First-principles data

Calculations on Cl_O in low-density a-InGaZnO4 (5.53 g/cm³) (at the oxygen site bound to gallium at 1.81 and 1.90 Å and to indium at 2.14 Å before defect formation) with HSE06 (remark: a learned potential made the glass; not checked against measurements; one site in one model) yield a reaction energy ΔE for V_O (charge 0) + ½Cl2 → filled site (charge +1) with E_F at the conduction band minimum (negative if favourable) of -1.70 eV and a reaction energy ΔE for V_O (charge +2) + ½Cl2 → filled site (charge +1) with E_F at the conduction band minimum (negative if favourable) of -1.41 eV. Calculations on the F_O defect in a-In-Ga-Zn-O with a cation ratio of In:Ga:Zn = 10:1:1 (O site, d(In–O) = 2.07, 2.10, 2.16 Å in the defect-free cell) with HSE06 (remark: a learned potential made the glass; not checked against measurements; one site in one model) yield a reaction energy ΔE for V_O (charge 0) + ½F2 → filled site (charge +1) with E_F at the conduction band minimum (negative if favourable) of -4.86 eV and a reaction energy ΔE for V_O (charge +2) + ½F2 → filled site (charge +1) with E_F at the conduction band minimum (negative if favourable) of -4.20 eV.